Calculated properties

Within WC, an Ag_Pt center (site 3 of 4) in Pt4SiGe3 in Pm, No. 6 (25% Ag) is found to have a mean density of states in a window of roughly ±0.4 eV centred on EF of 0.330 states/eV per atom. Within DFT (LDA), a neutral Si_i center in SnSiGe2 in P3m1, No. 156 (36-atom cell) is found to have a mean density of states in a window of roughly ±0.4 eV centred on EF of 0.198 states/eV per atom. Within DFT-PBE, ReMoS2Te2 in Imm2, No. 44 is found to have a mean density of states in a window of roughly ±0.4 eV centred on EF of 0.399 states/eV per atom. Within DFT (r2SCAN), R8 Ge in R-3 is found to have a mean density of states in a window of roughly ±0.4 eV centred on EF of 0.092 states/eV per atom. Ir7Pt in P-1 was studied in DFT (r2SCAN), where its mean density of states in a window of roughly ±0.4 eV centred on EF equals 0.985 states/eV per atom. Ta3Hf2C5 in R-3m, No. 166 was studied in TPSS, where its mean density of states in a window of roughly ±0.4 eV centred on EF equals 0.267 states/eV per atom. Pt2Ga3 in P-3m1 was studied in DFT (r2SCAN), where its mean density of states in a window of roughly ±0.4 eV centred on EF equals 0.212 states/eV per atom. An Al_Si center (site 2 of 5) in Si5C3Ge2 in Cm, No. 8 (1 in 15) was studied in TPSS, where its mean density of states in a window of roughly ±0.4 eV centred on EF equals 0.179 states/eV per atom. Al3NiPt in Cm, No. 8 (under -0.5% of biaxial strain in the (11-20) plane) was studied in AM05, where its mean density of states in a window of roughly ±0.4 eV centred on EF equals 0.239 states/eV per atom. Within DFT (LDA), an In_Al center in AlZr2N MAX phase (1 in 8) is found to have a mean density of states in a window of roughly ±0.4 eV centred on EF of 0.376 states/eV per atom. Within DFT (r2SCAN), a neutral N_i center in Nb2CO in R-3m, No. 166 (28-atom cell) is found to have a mean density of states in a window of roughly ±0.4 eV centred on EF of 0.294 states/eV per atom. Within DFT-PBEsol, InTl in R-3m, No. 166 is found to have a mean density of states in a window of roughly ±0.4 eV centred on EF of 0.471 states/eV per atom.